Simulation summary

h-BN (P63/mmc), Mg on B's site next to N on B's site, at the measured lattice, charge 0, spin 1/2, about C1 symmetry, nucleus: B with 3 N at 1.44 to 1.47 Å, 2.46 Å from the atom with the most spin | HSE06 (remark: in a test radical the isotropic part was over 25% off the all-electron value) | isotropic component of the boron-11 hyperfine interaction -1.44 MHz | ¹¹B anisotropic hyperfine constant b (A∥ = a + 2b) 2.24 MHz